r2SCAN+DMFT at 600 K with J = 0.2 eV and a fixed double counting run on Co2FeSi (space group Fm-3m), j: 0.2, double counting: fixed, bands: r2scan, kelvin: 600 finished: resistivity's change with a tenth of the assumed scattering rate = 38 %, paramagnet's electronic thermal conductivity at 600 K by DMFT = 17.8 W/(m K)
r2SCAN+DMFT at 600 K with J = 0 eV and a fixed double counting run on Co2MnGe (space group Fm-3m), j: 0.0, double counting: fixed, bands: r2scan, kelvin: 600 finished: resistivity's change with a tenth of the assumed scattering rate = 52 %
r2SCAN+DMFT at 600 K with a fixed double counting run on Zr2Fe2Ni5 (space group C2/m), double counting: fixed, bands: r2scan, kelvin: 600 finished: resistivity's change with a tenth of the assumed scattering rate = 15 %, paramagnet's electronic thermal conductivity at 600 K by DMFT = 14.4 W/(m K)
r2SCAN+DMFT at 600 K with a fixed double counting run on MnFe3Al4 (space group I4/mmm), double counting: fixed, bands: r2scan, kelvin: 600 finished: resistivity's change with a tenth of the assumed scattering rate = 41 %, paramagnet's power factor at 600 K by DMFT = 0.2 μW/(cm K²), paramagnet's electronic thermal conductivity at 600 K by DMFT = 21.2 W/(m K)
r2SCAN+DMFT at 600 K with a fixed double counting run on triclinic Ir2Co13 (space group P-1) finished: resistivity's change with a tenth of the assumed scattering rate = 44 %, paramagnet's electronic thermal conductivity at 600 K by DMFT = 49.1 W/(m K)
r2SCAN+DMFT at 600 K with a fixed double counting run on MnFeB (space group C2/m) finished: resistivity's change with a tenth of the assumed scattering rate = 21 %, paramagnet's power factor at 600 K by DMFT = 0.0 μW/(cm K²), paramagnet's electronic thermal conductivity at 600 K by DMFT = 18.1 W/(m K)
r2SCAN+DMFT at 600 K with a fixed double counting run on orthorhombic AlFe3Mn4 (space group Fmmm), double counting: fixed, bands: r2scan, kelvin: 600 finished: resistivity's change with a tenth of the assumed scattering rate = 8 %, paramagnet's power factor at 600 K by DMFT = 0.0 μW/(cm K²), paramagnet's electronic thermal conductivity at 600 K by DMFT = 15.5 W/(m K)
r2SCAN+DMFT at 600 K with a fixed double counting run on monoclinic Ru8Zn2Bi6O27 (space group C2), double counting: fixed, bands: r2scan, kelvin: 600 finished: resistivity's change with a tenth of the assumed scattering rate = 11 %, paramagnet's electronic thermal conductivity at 600 K by DMFT = 5.2 W/(m K)